| Formula | Symmetry | Functional | Refractive index n (HSE06) | Birefringence at the HSE06 level |
|---|---|---|---|---|
| MoW<sub>2</sub>Rb<sub>6</sub>O<sub>12</sub> | C2/m | HSE06, on the structure from r²SCAN, of the electrons alone, at long wavelengths | 1.583 | 0.015 |